First-principles data

According to r2SCAN, AuGaSn in P-1 has an electron occupation of the 5s subshell per tin atom of 1.6, a band center ε_5s − EF of occupied Sn states of -6.89 eV, an electron occupation of the 5p subshell per tin atom of 2.4 and a band center ε_5p − EF of occupied Sn states of -3.55 eV. At the r2SCAN level, YAgW2O8 in P2/c shows an electron occupation of the 4d subshell per silver atom of 9.8, a DOS-weighted average of E − E_VBM over occupied Ag 4d states of -1.44 eV, an electron occupation of the 4d subshell per yttrium atom of 1.1, a DOS-weighted average of E − E_VBM over occupied Y 4d states of -4.50 eV, an electron occupation of the 5d subshell per tungsten atom of 3.1 and a DOS-weighted average of E − E_VBM over occupied W 5d states of -5.44 eV. According to r2SCAN, LaPd2O4 in I41/a has an electron occupation of the 2p subshell per oxygen atom of 4.8 and a band center ε_2p − EF of occupied O states of -3.35 eV. According to r2SCAN, Mg2Ni5GaB2 in P4/mbm has an electron occupation of the 3d subshell per nickel atom of 8.9, a band center ε_3d − EF of occupied Ni states of -2.48 eV, an electron occupation of the 4s subshell per gallium atom of 1.3, a band center ε_4s − EF of occupied Ga states of -7.47 eV, an electron occupation of the 4p subshell per gallium atom of 2.8 and a band center ε_4p − EF of occupied Ga states of -3.88 eV. According to r2SCAN, ScRhSi in Pnma has an electron occupation of the 3d subshell per scandium atom of 1.8, a band center ε_3d − EF of occupied Sc states of -2.23 eV, an electron occupation of the 4d subshell per rhodium atom of 8.4, a band center ε_4d − EF of occupied Rh states of -3.23 eV, an electron occupation of the 3p subshell per silicon atom of 3.0 and a band center ε_3p − EF of occupied Si states of -3.46 eV. At the r2SCAN level, Ba7Au5 in C2/m shows an electron occupation of the 5p subshell per barium atom of 6.0, a band center ε_5p − EF of occupied Ba states of -14.44 eV, an electron occupation of the 5d subshell per gold atom of 9.9 and a band center ε_5d − EF of occupied Au states of -4.71 eV. According to r2SCAN, Na2LiGaP2 in Cmce has an electron occupation of the 4s subshell per gallium atom of 1.0, a DOS-weighted average of E − E_VBM over occupied Ga 4s states of -7.12 eV, an electron occupation of the 4p subshell per gallium atom of 2.0, an electron occupation of the 3p subshell per phosphorus atom of 4.3 and a DOS-weighted average of E − E_VBM over occupied P 3p states of -1.94 eV. According to r2SCAN, AuZr4S8 in F-43m has an electron occupation of the 5d subshell per gold atom of 9.6, a band center ε_5d − EF of occupied Au states of -4.20 eV, an electron occupation of the 4d subshell per zirconium atom of 2.6, an electron occupation of the 3p subshell per sulfur atom of 4.6 and a band center ε_3p − EF of occupied S states of -4.03 eV.